Simulation summary

compound & space group & system & functional & remark & result \\
\hline
Mg$_3$Sc$_4$Ta & P4/mmm & - & DFT-HSE06 & - & electronic DOS in a window of about ±0.2 eV centered on the Fermi energy 0.626 states/eV per atom \\
Ga$_2$AlTe$_3$ & C2/m & +2.4% uniaxial strain along [010] & r2SCAN0 & - & calculated band gap E$_g$ 2.5 eV \\
Y2BiO2 & I4/mmm & -2.4% biaxial strain in the (100) plane & DFT-r2SCAN & doubtful & strain energy 7.570 meV per atom \\
Cs$_2$PbS$_2$O$_8$ & R-3m & - & TASK & - & calculated direct band gap 6.253 eV \\
Ba2H2BrI & P4mm & - & PET-MAD-S 1.6+D3(BJ) (machine-learned potential) & - & enthalpy of formation -1.7 eV per atom \\
Si2Ge3C & Imm2 & +1% biaxial strain in the (001) plane & DFT (LDA) & - & electronic DOS in a window of about ±0.2 eV centered on the Fermi energy 0.042 states/eV per atom \\
Ta$_3$CuAl$_2$ & P2/m & - & PET-OMat-S (machine-learned potential) & - & lowest optical-branch frequency at the BZ center (negative for an imaginary mode) 53.28 cm-1 \\
ordered SrGa$_{1.5}$Al$_{0.5}$ & P-6m2 & - & DFT-r2SCAN & - & e-ph resistivity at 300 K (I ∥ ab) 24.99 micro-ohm cm; phonon-limited resistivity along the c axis at 300 K 61.79 micro-ohm cm; λ$_e$-ph 0.364; electron MFP at 300 K 7.744 nm \\
Cu$_2$C$_4$N$_2$H$_4$IBr & P1 & - & DFT (LDA) & doubtful & electron band mass 2.54 m0 \\
Ta2Mo3IrAl2 & P4mm & - & DFT-r2SCAN & - & electronic DOS in a window of about ±0.2 eV centered on the Fermi energy 0.665 states/eV per atom \\
RbLaSSe & R3m & - & EV93 & - & hole conductivity effective mass (directional harmonic mean) 0.932 m0 \\
In$_2$Al$_4$N$_5$P & P3m1 & - & DFT-PBEsol & - & lowest optical-branch frequency at the BZ center (negative for an imaginary mode) 47.90 cm-1 \\
ordered Mg$_{0.8}$Hg$_{0.2}$O & C2/m & - & DFT-r2SCAN & - & enthalpy of formation -2.4 eV per atom \\
Ca$_2$La$_4$Pd$_3$Pt$_3$ & I4/mmm & - & PET-OMat-S (machine-learned potential) & - & transverse sound velocity v$_t$ of the polycrystalline aggregate 1.527 km/s; Debye temperature Θ$_D$ from the average sound velocity 177.4 K \\
Sr$_2$MgAg & P4mm & - & DFT-r2SCAN & - & atomic volume 34 Å^3/atom \\
V$_3$PtGeSi$_3$ & P4mm & - & PBEsol+DMFT & - & largest long-lived d-shell local moment in the paramagnetic state 0.435 Bohr magnetons; max. d-shell μ$_{inst}$ 1.944 Bohr magnetons; quasiparticle mass enhancement 1/Z 1.257 \\
LiSrZnF$_6$ & P312 & +1.5% biaxial strain in the (0001) plane & MACE-MPA-0 (machine-learned potential) & without LO-TO splitting & highest Γ-point phonon frequency 398 cm-1 \\
Cu$_8$Co & I4/mmm & on the lattice of Cu8Al & DFT-HSE06 & - & electronic DOS in a window of about ±0.2 eV centered on the Fermi energy 0.260 states/eV per atom; spin polarization near the Fermi level -7.68 %; maximum local spin moment 2.005 Bohr magnetons \\
ordered Mg$_{0.75}$Zn$_{0.25}$O & Pmm2 & - & optB86b-vdW & - & calculated band gap E$_g$ 1.9 eV \\
LaScIn & P4/nmm & - & PET-OMAD-S (machine-learned potential) & - & lowest optical-branch frequency at the BZ center (negative for an imaginary mode) 52.61 cm-1 \\
TiSiC$_2$ & P-4m2 & -1% uniaxial strain along [001] & MACE-MPA-0 (machine-learned potential) & without LO-TO splitting & highest Γ-point phonon frequency 628 cm-1 \\
IrPt & R-3m & - & DFT-r2SCAN & - & second-order elastic constant C$_{13}$ 211.9 GPa; second-order elastic constant C$_{33}$ 567.2 GPa; second-order elastic constant C$_{44}$ 149.8 GPa; VRH Poisson's ratio 0.316; polycrystalline longitudinal sound velocity 4.827 km/s; transverse sound velocity v$_t$ of the polycrystalline aggregate 2.502 km/s \\
Mg5ZnO6 & P4/mmm & - & DFT-r2SCAN & - & directionally averaged lattice thermal conductivity κ$_L$ at 300 K 22.46 W/(m·K); κ$_L$ perpendicular to c at 300 K 25.92 W/(m·K); c-axis phonon thermal conductivity κ$_{ph}$ at T = 300 K 15.55 W/(m·K); directionally averaged lattice thermal conductivity at 300 K without isotope scattering 23.60 W/(m·K) \\
Li$_3$MoO$_3$F$_3$ & R3 & at 3 GPa & DFT-PBEsol & without LO-TO splitting & highest Γ-point phonon frequency 928 cm-1 \\